Computed values

[DFT-LDA] ZrNbSe4 (P2/m, monoclinic), +3% uniaxial deformation along [001]: density of states within about 0.2 eV of the Fermi energy = 0.491 states/eV per atom